First-principles data

Crystal; Symmetry; Case; Functional; Result; lab value
6 µm of 4H-C, doped to 5e16 cm⁻³; -; -; VASP (PBE); "VBD 653 V; drift velocity of electrons at breakdown 1.33 10⁷ cm/s; hole-initiated impact ionisation threshold (Eth,h) 6.53 eV"; -
Hg–S center in GaN; -; -; HSE06 with charge correction, and PBE+U band edges corrected to HSE06; energy of the luminescence band 2.42 eV; -
Si: silicon with 1 B and 1 H added, and 3 Si removed, structure 939a76; -; -; r2SCAN; E − E_start -1.96 eV; -
Li₂BaO₂; Pnma; (001)-oriented surface; r2SCAN; surface energy σ 0.70 J m⁻²; -
CuTcO₄; P-43m; -; r²SCAN+rVV10; net spin moment 0.00 Bohr magnetons per atom; -
Hf2Ni; I4/mcm; (101) surface, no spin; r²SCAN+rVV10; surface energy σ 2.29 J m⁻²; -
Y₂Hf₂HO; P-4m2; -; PBE; "volumetric mass density 7.54 g/cm³; cohesive energy (E_coh) 5.39 eV/atom; N(EF) 0.70 per eV per atom"; -
SiO₂ with the STF topology at 320 K and 2 bar; -; pure Cl₂; VASP (rev-vdW-DF2); "Q_ads 32.3 kJ/mol; activation barrier for diffusion in the crystal 2.74 RT"; -
3C-BN (20 µm thick, doping 2e15 cm⁻³); -; -; PBE bands corrected to HSE06 with PBE electron-phonon scattering, in an energy-diffusion equation; field at which the electron ionization coefficient α equals 10⁴ cm⁻¹ 7.37 MV/cm; -
RhGeTe; Pbca; -; r²SCAN+rVV10; formation energy from the elements -0.54 eV/atom; -
orthorhombic LuAP; -; -; r2SCAN; formation energy from the elements -3.61 eV/atom; -
GaAl3As4; P3m1; -; DD-r²SCANH with spin-orbit coupling; computed energy gap 2.18 eV; Ga0.25Al0.75As (alloy, F-43m): band gap 2.0 eV (300 K, indirect, Schottky barrier photoresponse)
BaAl₂Ge₂; I4/mmm; (103)-oriented surface; r2SCAN; work function φ 3.63 eV; -
Ca₂Ti₂O₅Cl₂; I4/mmm; -; rev-vdW-DF2; "volumetric mass density 3.21 g/cm³; decomposition energy ΔEd (compound minus competing phases) 6 meV per atom"; -
Ba3NPo; Pm-3m; (211) surface; r²SCAN+rVV10; work function φ 2.36 eV; -
TiC metal gate on 1.8 nm of HfO₂ over a 0.7 nm SiO₂ interfacial layer (3 N introduced into the oxygen plane, 4 Al into the contact plane, 2 B into the second plane); -; -; Tsu-Esaki tunnelling with the PBEsol/HSE06 barrier and PBEsol band mass; log₁₀ Jg -3.49 A/cm²; -
K₂NaLu₃O₆; C2/m; -; r2SCAN; volume per atom 14.7 Å3/atom; -
Y₃Si₅-on-Si stack (Lu first at the interface, N_dop = 3 × 10²⁰ cm⁻³); -; -; PBEsol interface lineup with HSE06 bulk band edges including spin-orbit coupling; electron injection barrier 0.334 eV; -
WC on 2 nm HfO2 and 0.4 nm SiO2, cap plane with 1 Sc, oxygen plane with 3 N; -; -; PBE; interfacial work of separation 6.96 J m⁻²; -
Sm₃ReO₈; P2₁/c; -; r2SCAN; "volumetric mass density 8.27 g/cm³; decomposition energy ΔEd (compound minus competing phases) -104 meV per atom"; -
Cs₈Sb₂O₉; C2/m; -; r2SCAN; "volumetric mass density 4.66 g/cm³; decomposition energy ΔEd (compound minus competing phases) 22 meV per atom; cohesive energy (E_coh) 3.50 eV/atom"; -
copper(I) iodide; F-43m; -; DD-RSH-CAM with spin-orbit coupling; computed energy gap 3.56 eV; CuI (sphalerite, F-43m): band gap 2.95 eV (298 K, direct)
bismuth oxide; P-3m1; (01-11)-oriented surface; r²SCAN+rVV10; VBM depth below vacuum 4.85 eV; -
Sc₂Sb; P4/nmm; -; PBE; formation energy from the elements -0.79 eV/atom; -